formula & system & theory & Bader charge of O (ground state) [e] & change in the Bader charge of O (from the perfect crystal) [e] \\
\hline
monoclinic HfO2 & Li in an interstitial position complexed with Ti at the Hf position, charge +1, atom: O with 1 Ti at 1.95 Å, 1 Li at 2.10 Å and 2 Hf at 2.15 to 2.21 Å, 2.0 Å from the defect & r²SCAN & -1.28 & 0.01 \\